Relaxed structures from a DFT study of cleavage through a sheet of Ta on Ti sites in the (100) plane of TiN (Fm-3m); 2.79 Ta per nm² or 1 per 4 primitive cells of the plane, neutral cell, cut between atomic planes 2.12 Å apart, with Ti and N outermost on both sides

They can include metastable forms, forms that only their symmetry keeps from distorting, and reference structures, such as a clean host or a free molecule. Many lattices were held, and may come from another functional. Learned potentials proposed many of the starting structures, and made any amorphous part.

A slab (24 N, 1 Ta and 23 Ti atoms), relaxed in r2SCAN with the first 16 atoms held:
48
Lattice="5.9841 0 0 0 5.9841 0 0 0 23.1" pbc="T T F"
Ti 0 0 10.481
Ti 2.993 0 10.481
N 1.497 1.496 10.481
N 4.489 1.496 10.481
Ti 0 2.992 10.481
Ti 2.993 2.992 10.481
N 1.497 4.488 10.481
N 4.489 4.488 10.481
N 0 0 12.597
N 2.993 0 12.597
Ti 1.497 1.496 12.597
Ti 4.489 1.496 12.597
N 0 2.992 12.597
N 2.993 2.992 12.597
Ti 1.497 4.488 12.597
Ti 4.489 4.488 12.597
N 1.497 1.496 6.206
N 4.489 1.496 6.209
N 1.497 4.488 6.209
N 4.489 4.488 6.206
Ti 0.001 0 6.382
Ti 2.992 0 6.382
Ti 0.001 2.992 6.382
Ti 2.992 2.992 6.382
N 0.001 0 8.359
N 2.992 0 8.359
Ti 1.497 1.496 8.393
Ti 4.489 1.496 8.393
N 0.001 2.992 8.359
N 2.992 2.992 8.359
Ti 1.497 4.488 8.393
Ti 4.489 4.488 8.393
Ti 0.02 0.02 14.683
Ti 2.973 0.02 14.683
N 1.497 1.496 14.716
N 4.489 1.496 14.714
Ti 0.02 2.972 14.683
Ti 2.973 2.972 14.683
N 1.497 4.488 14.714
N 4.489 4.488 14.706
Ti 1.497 1.496 16.713
Ti 4.489 1.496 16.698
Ti 1.497 4.488 16.698
Ta 4.489 4.488 16.704
N 0.002 0.001 16.924
N 2.991 0.001 16.924
N 0.002 2.991 16.924
N 2.991 2.991 16.924

A periodic cell of the crystal with a sheet of the guest (TaTi23N24), relaxed in r2SCAN:
{"group": "P4/mmm", "cell": {"a": 5.984, "c": 12.762}, "sites": [["N", "1a", 0, 0, 0], ["N", "1c", 0.5, 0.5, 0], ["N", "2f", 0, 0.5, 0], ["N", "2g", 0, 0, 0.3325], ["N", "2h", 0.5, 0.5, 0.3319], ["N", "4i", 0, 0.5, 0.3332], ["N", "4k", 0.2477, 0.2477, 0.5], ["N", "8r", 0.2499, 0.2499, 0.1661], ["Ta", "1d", 0.5, 0.5, 0.5], ["Ti", "1b", 0, 0, 0.5], ["Ti", "2e", 0, 0.5, 0.5], ["Ti", "2g", 0, 0, 0.1656], ["Ti", "2h", 0.5, 0.5, 0.1669], ["Ti", "4i", 0, 0.5, 0.1669], ["Ti", "4j", 0.2497, 0.2497, 0], ["Ti", "8r", 0.2481, 0.2481, 0.3317]]}
